Task: estimate the HSE06 result for the (11$\bar{2}$0) face of Ni$_2$PdCo (space group P3m1) (3.9-Å-thick slab) (remark: doubtful: the run may have ended in a false, metastable or unconverged electronic or spin state).
Answer: net magnetization 1.07 μ_B/atom

Task: estimate the HSE06 result for K$_2$FrH$_3$ (space group P$\bar{3}$m1).
Answer: theoretical lowest direct band-gap energy E$_{dir}$ 3.351 eV

Q: What does r2SCAN give for substitutional Rh on the Ni site (RhNi) in β-nickel monoaluminide (substituted fraction x = 1/16)?
A: The unit-cell parameter a is 2.873 Å, the average distance from the dopant site to its 8 nearest neighbors is 2.529 Å and the atomic volume change ΔΩ/Ω$_0$ is 0.931 %.

Q: What does r2SCAN+rVV10 give for Ni$_5$Co (space group Amm2)?
A: The DOS within ~0.4 eV of E$_F$ is 1.257 states/eV per atom, the degree of spin polarisation around E$_F$ is -76.44 % and the maximum atom-resolved spin moment is 2.038 μB.